First-principles data

InGaZnO₄ quenched into the amorphous state at 270 K ps⁻¹, In atom (bonded to 5 O; to 6 O without the defect; 2.60 Å from the defect) at an O vacancy with one H 4.6 Å away (charge +1; as H on metal; the missing O was bonded to 1 In and 3 Zn; the metals nearest to the vacant site are Zn at 1.9 Å, Zn at 2.3 Å, In at 2.6 Å, Zn at 2.9 Å and Ga at 3.2 Å) by r²SCAN (remark: not checked against measurements; a learned potential made the glass; includes a lasting rearrangement of the glass; without the cell's charged background, about 0.2 eV higher per unit of positive charge; with the core hole its sign may differ) -> initial-state ΔBE(In 1s) vs. the In mean in the defect-free film -0.23 eV, initial-state In 1s core-level binding energy shift relative to the same atom in the defect-free structure 0.13 eV
amorphous In-Zn-O with In:Zn = 5:1, In atom (bonded to 6 O; 3.88 Å from the defect) at interstitial H (charge +1; as a hydroxyl; nearest metals Zn at 2.4 Å, In at 2.7 Å, In at 2.8 Å, In at 3.0 Å and In at 3.5 Å) by r²SCAN (remark: not checked against measurements; a learned potential made the glass; without the cell's charged background, about 0.2 eV higher per unit of positive charge; with the core hole its sign may differ) -> initial-state ΔBE(In 1s) vs. the In mean in the defect-free film -0.64 eV, initial-state In 1s core-level binding energy shift relative to the same atom in the defect-free structure 0.02 eV
amorphous In-Ga-Zn-O (In:Ga:Zn = 10:1:1), In atom (bonded to 5 O; 3.27 Å from the defect) at an O vacancy with one H 2.5 Å away (charge -1; as H on metal; the missing O was bonded to 3 In and 1 Ga; the metals nearest to the vacant site are Ga at 1.6 Å, In at 2.1 Å, In at 2.2 Å, In at 2.4 Å and In at 3.6 Å) by r²SCAN (remark: not checked against measurements; a learned potential made the glass; the structure isn't a minimum in HSE06; metals trap two of the electrons, and in HSE06 such forms are almost never as stable as charge +1; without the cell's charged background, about 0.2 eV higher per unit of positive charge; with the core hole its sign may differ) -> initial-state ΔBE(In 1s) vs. the In mean in the defect-free film -0.16 eV, initial-state In 1s core-level binding energy shift relative to the same atom in the defect-free structure 0.00 eV